Calculated properties

| crystal | symmetry | system | theory | remark | result |
|---|---|---|---|---|---|
| Bi11CrF36 | C2 | (10-1)-oriented surface | r²SCAN | - | specific surface energy 0.40 J/m^2 |
| Ta4Ni2C | Fd-3m | (111)-oriented surface | r²SCAN | on the TaNi side of (111), N next to Ta, H to Ni and Ta | r2SCAN E_act for NH3_ads dissociation 0.82 eV; E_FS(NH3 dissociation, adjacent fragments, r²SCAN) -2.46 eV; r2SCAN transition-state energy for NH3 dissociation -0.765 eV |